Simulation summary

Within r2SCAN, VGaBa₂O₆ (No. 225) is found to have a maximum local spin moment of 0.000 μ_B.
hexagonal gadolinium oxide was studied in HSE03, where its maximum local spin moment equals 6.844 μ_B.
Ni₄B₆O₁₅ (No. 146) was studied in r2SCAN, where its maximum local spin moment equals 1.200 μ_B.
InMo₄Se₈ (No. 216) (-1.5% [110] uniaxial strain) was studied in PBEsol (remark: doubtful: the cells may differ in a second way, such as a distortion that only some of them made, so their differences needn't come from the stated change), where its maximum local spin moment equals 0.188 μ_B, its elastic strain energy equals -1.707 meV/atom and its longitudinal stress in uniaxial tension (+) or compression (−) equals -0.679 GPa.
Within PBE+U, NbFeO₃ (No. 63) is found to have a maximum local spin moment of 3.700 μ_B.
Within PBEsol, Sb₂MnFeO₆ (No. 146) (remark: not the ground state) is found to have a maximum local spin moment of 3.475 μ_B.
Within PBE, GdYV2O8 (I-4m2) is found to have a maximum local spin moment of 6.824 μ_B.
V₃CuNa₃O₈ (No. 2) was studied in PBE+U, where its maximum local spin moment equals 1.860 μ_B.
Within r2SCAN, NaBa4CrO6 (Cmcm) is found to have a maximum local spin moment of 2.690 μ_B.
Within r2SCAN, ilmenite-type MnNiO3 (R-3) is found to have a maximum local spin moment of 2.725 μ_B. Measurements on it find an ordered moment of 2.2 μB (for Mn, neutron diffraction).
Within PBE, Fe₈Zr₆Be₁₅ (No. 225) is found to have a maximum local spin moment of 1.730 μ_B.
Ta2Fe3Pd (P63/mmc) was studied in PBE, where its maximum local spin moment equals 1.660 μ_B.